DFT results

| Compound | Space group | System | Method | Result |
|---|---|---|---|---|
| TiTa8AlC6 | P-6m2 | +2.4% isotropic strain within the (0001) plane | DFT (PBEsol) | N(E) within ~0.4 eV of EF 0.485 states/eV per atom; maximum atom-resolved spin moment 0.001 Bohr magnetons; E_strain 23.12 meV atom⁻¹; average in-plane stress (tensile positive) 11.52 GPa; electron spin polarization in an energy window around EF 1.48 % |
| MoReTe4 | P-6m2 | under 3 GPa pressure | vdW-DF-C09 | N(E) within ~0.2 eV of EF 0.582 states/eV per atom |
| TiNbN2 | Imma | - | DFT (PBEsol) | volume per atom 9.9 Å³/atom |
| HfSnO4 | P-3m1 | - | DFT (PBE) | volume per atom 30.0 Å³/atom |
| BiSbSe3 | R3m | ε = -1.5% along [11-20], all other strain components zero | MACE-MPA-0+D3(BJ) (machine-learned potential) | E_strain 1.393 meV atom⁻¹; applied uniaxial stress (σ > 0 for tension) -1.119 GPa |
| PbSiGe2 | P3m1 | ε = -2.25% along [0001], all other strain components zero | r2SCAN meta-GGA | average nearest-neighbour interatomic distance 2.479 Å; minimum distance from Si to its nearest neighbors 2.362 Å; distance from Si to its farthest first-shell neighbor 2.656 Å |
| CdSnPAs | R3m | ε_[0001] = -1.6%, uniaxial | DFT (PBEsol) | volume per atom 26.6 Å³/atom |
| ordered Hf0.5Ti0.5Ge | Pmma | +3% biaxial (001) strain at constant perpendicular cell length | DFT (PBEsol) | average nearest-neighbour interatomic distance 2.763 Å; minimum distance from Hf to its nearest neighbors 2.763 Å; distance from Hf to its farthest first-shell neighbor 3.128 Å |